| crystal | symmetry | system | functional | remark | result |
|---|---|---|---|---|---|
| C2TaY | R-3m | - | RPA on RPBE's orbitals, for r2SCAN+rVV10's lowest face | - | RPA surface energy 1.56 J m⁻² |
| Sc5Te | P4/mmm | - | DFT (r2SCAN) | - | density 4.05 g/cm^3; decomposition energy ΔEd (compound minus competing phases) 87 meV atom⁻¹; cohesion energy 4.11 eV atom⁻¹; Fermi-level density of states 0.92 per eV per atom |
| CuGd2RbSe4 | Cmcm | - | r2SCAN+rVV10 | - | computed E_gap 1.1 eV |
| hexagonal lanthanum(III) oxide | - | Ni interstitial | the study of a defect (r2SCAN, against HSE06's band edges) | - | mid-gap defect formation energy in the most favourable chemical-potential limit 2.88 eV; formation energy of the interstitial with the Fermi level at midgap, referenced to the pure element 2.88 eV |
| L12-ordered AgCu3 | - | Al interstitial | DFT (r2SCAN) | with the framework broken | binding energy (BE) of one additional Al atom -0.38 eV |
| LuO3Pr perovskite(100) surface | - | - | the study of adsorption in HSE06 (starting from r2SCAN's structures) | at this coverage | energy of hydrogen adsorption with the Heyd–Scuseria–Ernzerhof (HSE06) functional 0.42 eV |
| Ca2IrSn2 | C2/m | neutral vacancy on the Ca sublattice | DFT (r2SCAN) | - | vacancy-induced change in total magnetic moment 0.00 μ_B |
| In16O48PrSc15 | R3 | - | r2SCANh | - | density 5.79 g/cm^3; decomposition energy ΔEd (compound minus competing phases) 49 meV atom⁻¹ |
| MgBeSi2P4 | I-4 | - | the study of doping limits (r2SCAN, against HSE06's band edges) | - | E_CBM − E_pin for n-type doping -0.21 eV; EF − EV at the p-type doping limit 0.81 eV; lesser of the p-type doping limit above EV and the n-type doping limit below EC -0.21 eV |
| Ga5NbRu6(010) surface | Cmmm | - | RPBE | - | RPBE-calculated hydrogen adsorption energy ΔE_H* -0.35 eV; RPBE-calculated sulfur adsorption energy ΔE_S* -1.474 eV; difference in energy of adsorption (H minus S) at the GGA-RPBE level 1.12 eV |
| Ba2BiLaO6 | C2/m | - | r2SCAN+rVV10 | - | shear modulus 43 GPa; Young modulus 115 GPa |
| Ni2P2Tb(001) surface | I4/mmm | no spin | DFT (r2SCAN) | - | surface energy γ 1.5 J m⁻² |